Computed values

| formula | symmetry | method | Hg<sub>4</sub>SSe<sub>2</sub>Te–Zn<sub>4</sub>SSe<sub>2</sub>Te mixing energy (Pmm2 endmembers as reference) [meV per atom] |
|---|---|---|---|
| orthorhombic ordered Zn<sub>0.75</sub>Hg<sub>0.25</sub>S<sub>0.25</sub>Se<sub>0.5</sub>Te<sub>0.25</sub> | Pmm2 | HSE06 | 11.97 |